Calculated properties

Formula, Space group, Functional, Remark, Result, experiment
CsCl-type TlBr, Pm-3m, AM05, -, TO phonon wavenumber at the Brillouin zone centre 22.9 cm-1, zone-centre TO phonon = 43 cm⁻¹ (table mostly at 300 K)
cubic SrF2, Fm-3m, rev-vdW-DF2, -, TO phonon wavenumber at the Brillouin zone centre 214 cm-1, "zone-centre TO phonon = 217 cm⁻¹ (fluorite, infrared-active F1u mode)"
fluorite CdF2, Fm-3m, r2SCAN+D4, -, TO phonon wavenumber at the Brillouin zone centre 229 cm-1, "zone-centre TO phonon = 202 cm⁻¹ (fluorite, infrared-active F1u mode)"
chalcopyrite CuGaS2, -, GGA-PBEsol, the highest polar mode's, TO phonon wavenumber at the Brillouin zone centre 356 cm-1, -
zinc-blende AlN, -, r2SCAN-L, -, TO phonon wavenumber at the Brillouin zone centre 662 cm-1, zone-centre TO phonon = 655 cm⁻¹ (zincblende)
LiH, Fm-3m, GGA-PBEsol, -, TO phonon wavenumber at the Brillouin zone centre 621 cm-1, zone-centre TO phonon = 583.97 cm⁻¹
Cs2HfF6, #164, HSE, the highest polar mode's, TO phonon wavenumber at the Brillouin zone centre 465 cm-1, -
kyawthuite (BiSbO4), C2/c, HSE06+D3, the highest polar mode's, TO phonon wavenumber at the Brillouin zone centre 734 cm-1, -
perovskite RbCoF3, -, vdW-DF2, the highest polar mode's, TO phonon wavenumber at the Brillouin zone centre 339 cm-1, -
cubic spinel ZnGa2O4, -, PBE0, the highest polar mode's, TO phonon wavenumber at the Brillouin zone centre 557 cm-1, -
anti-ReO3 Cu3N, -, AM05, the highest polar mode's, TO phonon wavenumber at the Brillouin zone centre 671 cm-1, -
B1 LiF, -, vdW-DF3-opt2, -, TO phonon wavenumber at the Brillouin zone centre 305 cm-1, "zone-centre TO phonon = 305 cm⁻¹ (rock-salt, far-IR reflectance)"
double perovskite Ba2MgWO6, -, DFT-LDA, the highest polar mode's, TO phonon wavenumber at the Brillouin zone centre 616 cm-1, -
cubic ZnSe, -, r2SCAN+D3, -, TO phonon wavenumber at the Brillouin zone centre 210 cm-1, "zone-centre TO phonon = 209 cm⁻¹ (zincblende, 298 K)"
CdSiP2 chalcopyrite, -, DFT-LDA, the highest polar mode's, TO phonon wavenumber at the Brillouin zone centre 482 cm-1, -
zinc-blende CuCl, #216, revPBE, -, TO phonon wavenumber at the Brillouin zone centre 108 cm-1, zone-centre TO phonon = 165 cm⁻¹ (γ)
ZnAl2O4 spinel, Fd-3m, PBE+D3, the highest polar mode's, TO phonon wavenumber at the Brillouin zone centre 641 cm-1, -
diamond-cubic Ge, #227, LAK, -, TO phonon wavenumber at the Brillouin zone centre 298 cm-1; zone-center LO phonon frequency 298 cm-1, "zone-centre TO phonon = 303 cm⁻¹ (300 K), zone-centre LO phonon = 9.02 THz (diamond)"
Aurivillius-phase SrBi2Nb2O9, #36, BLYP, the highest polar mode's, TO phonon wavenumber at the Brillouin zone centre 818 cm-1, -
tetragonal BiOCl, #129, r2SCAN+D3, the highest polar mode's, TO phonon wavenumber at the Brillouin zone centre 488 cm-1, -
xenotime ErPO4, -, PBE0, the highest polar mode's, TO phonon wavenumber at the Brillouin zone centre 1079 cm-1, -
tetragonal Na3SbS4, -, r²SCAN, the highest polar mode's, TO phonon wavenumber at the Brillouin zone centre 392 cm-1, -
tetragonal BaWO4, -, revPBE+D3, the highest polar mode's, TO phonon wavenumber at the Brillouin zone centre 788 cm-1, -
rock-salt LiBr, Fm-3m, GGA-PBE, -, TO phonon wavenumber at the Brillouin zone centre 141 cm-1, zone-centre TO phonon = 170.9 cm⁻¹ (300 K)
CsCl-type CsI, #221, AM05, -, TO phonon wavenumber at the Brillouin zone centre 46.2 cm-1, zone-centre TO phonon = 63.71 cm⁻¹
cubic TlI, -, r2SCAN0, -, TO phonon wavenumber at the Brillouin zone centre 24.4 cm-1, "zone-centre TO phonon = 53 cm⁻¹ (CsCl type, infrared absorption)"
ferroelectric NaNO2, -, r2SCAN+D4, the highest polar mode's, TO phonon wavenumber at the Brillouin zone centre 1369 cm-1, -
rock-salt CaO, -, revTPSS, -, TO phonon wavenumber at the Brillouin zone centre 277 cm-1, "zone-centre TO phonon = 286 cm⁻¹ (cubic, infrared reflectance)"
ilmenite NiTiO3, #148, HSE, the highest polar mode's, TO phonon wavenumber at the Brillouin zone centre 704 cm-1, -
hexagonal CdS, -, DFT-LDA, the highest polar mode's, TO phonon wavenumber at the Brillouin zone centre 248 cm-1, "zone-centre TO phonon = 235 cm⁻¹ (wurtzite, E1 (E perpendicular to c))"
gamma-CuI, -, rVV10, -, TO phonon wavenumber at the Brillouin zone centre 124 cm-1, zone-centre TO phonon = 16.5 meV
cubic SrTiO3, #221, r2SCAN0, the highest polar mode's, TO phonon wavenumber at the Brillouin zone centre 552 cm-1, -